First-principles data

AMSET (on r2SCAN's bands) run on Cs3Al2H3F6 [P63/m], wavelength: 157, thickness: 1000, diameter: 30, bias: 2, gap: G0W0, bands: semilocal finished: mobility of electrons in the photodiode = 8.7 cm²/(V s), mobility of holes in the photodiode = 0.0 cm²/(V s)
DFT (r2SCAN) run on (210)-oriented MgMnGa₂N₄ surface [Pmn2₁, #31] finished: surface energy = 1.39 J/m²
r2SCAN, against HSE06's band edges run on Li₂TaNbO₄ [P6̄m2, #187], interstitial hydrogen finished: formation energy of interstitial H⁺ at the valence-band top = 1.26 eV
r2SCAN+rVV10 run on Nd₅B₄C₄S₅ [Cmce, #64] finished: formation energy = -1.36 eV per atom
r2SCANh run on LiMg₇Hg₇TcSe₈S₈ [Pm, #6] finished: formation energy = -0.87 eV per atom
RPBE run on (100)-oriented CrNb₂O₃ surface [P4/mmm, #123] finished: adsorption energy of N by RPBE = -1.31 eV
r2SCAN, without spin-orbit coupling, over all directions run on Sr₂HfSiO₆ [Fm3̄m, #225] finished: mean electron effective mass = 0.82 electron masses
DFT (r2SCAN) run on CsSi27Sb3 [Pmma] finished: volume = 23.1 Å³ per atom
r2SCAN+rVV10 run on (001)-oriented CsScHf₃N₅ surface [P2/m, #10] finished: work function = 2.35 eV
r2SCAN+rVV10 run on ZnHfTe [P4/nmm, #129] finished: net magnetic moment = 0.08 μB per atom
r2SCAN+rVV10 run on NaHg₂InTe₄ [I4̄2m, #121], face: (0 0 1) finished: mean surface energy of the equilibrium shape = 0.25 J/m², flatness of the equilibrium shape = 1.44, elongation of the equilibrium shape = 1, formation energy of a 5 nm particle = -0.339 eV per atom
DFT (r2SCAN) run on LiReO4 [P3121] finished: net magnetic moment = 0.00 μB per atom
DFT (r2SCAN) run on (112̄0)-oriented Pd₃Au₃Zn₂Al₄ surface [P3̄m1, #164] finished: surface energy = 1.06 J/m²
DFT (r2SCAN) run on CsSiTe₂ [P1, #1] finished: volume = 49.9 Å³ per atom
DFT (r2SCAN) run on (010)-oriented Fe₂GaB₂ surface [Cmcm, #63] finished: work function = 4.53 eV
DFT (r2SCAN) run on V₂InC [P6₃/mmc, #194] finished: density = 7.17 g/cm³, energy above competing phases = -4 meV/atom, cohesive energy = 5.28 eV/atom, states at Fermi level = 0.60 per eV per atom